Calculations on Na on free-standing pristine 1L 1H-MoS$_{2}$ under +6% biaxial strain (tensile) (in its adsorbed configuration) with r2SCAN+rVV10 yield a Bader charge of Na of 0.91 e, a shortest Na-S distance of 2.78 Å and a shortest Na-Mo distance of 3.47 Å.

Calculations on Na migration by the vacancy mechanism in WSi2 (I4/mmm) (on Si's site, paired with a vacancy of Si) with DFT (r2SCAN) yield a Bader charge of Na (at the transition state) of 0.72 e, a magnetic moment of Na (at the transition state) of 0.0 μB, a relaxation volume (at the transition state) of 6.2 Å³, a shortest Na-Si distance (at the transition state) of 2.58 Å and a shortest Na-W distance (at the transition state) of 2.70 Å.

Calculations on vacancy-assisted Na migration in Ru (P6$_{3}$/mmc) (Ru-site substitutional–vacancy pair, vacancy also on the Ru site) with DFT (r2SCAN) yield a Bader charge of Na (in the lowest state) of 0.73 e, a magnetic moment of Na (in the lowest state) of 0.0 μB, a relaxation volume (in the lowest state) of -0.6 Å³ and a shortest Na-Ru distance (in the lowest state) of 2.63 Å.

With r2SCAN+rVV10, we obtain for Na (single atom) / free-standing 1L h-BN with one V_N (adsorption geometry, approach from the underside) a Bader charge of Na of 0.83 e, a Hirshfeld moment of Na of 0.00 μB, a net spin moment of 0 μB and a shortest Na-B distance of 2.70 Å.